Calculated properties

With HISS, we obtain for Ag₃CuCo₂Sn₂ [#166] (remark: doubtful) a spin polarisation near the Fermi level of -13.67 % and a largest spin moment on one atom of 1.899 μB. Calculations on ScCr₆Ge₆ (101̄1) [#191] (7.6 Å film) with BEEF-vdW (remark: doubtful) yield a spin polarisation near the Fermi level of 1.58 % and a largest spin moment on one atom of 2.720 μB. Calculations on Y₅MoWS₁₂ [#5] with DFT (r2SCAN) yield a spin polarisation near the Fermi level of 64.22 % and a largest spin moment on one atom of 0.791 μB. With DFT (PBEsol), we obtain for GdSnO [#129] a spin polarisation near the Fermi level of -7.08 % and a largest spin moment on one atom of 6.828 μB. Calculations on Zr₄MnRh₃ (110) [#123] (6.8 Å film) with DFT (r2SCAN) yield a spin polarisation near the Fermi level of -24.16 % and a largest spin moment on one atom of 3.691 μB. With DFT (PBEsol), we obtain for a (010) film of MnB₄ (manganese tetraboride) (about 11 Å thick, with Ga for the outermost B) a spin polarisation near the Fermi level of 32.86 % and a largest spin moment on one atom of 0.287 μB. With hybrid DFT (HSE06), we obtain for Co₂PtNi₃ (0001) [#166] (6.2 Å film) (remark: doubtful: the cells may be in different spin or electronic states, so their differences needn't come from the stated change) a spin polarisation near the Fermi level of 4.12 % and a largest spin moment on one atom of 2.190 μB. Calculations on MgZr₃Co₂ (101) [#123] (5.9 Å film) with DFT (r2SCAN) yield a spin polarisation near the Fermi level of -9.82 % and a largest spin moment on one atom of 0.972 μB.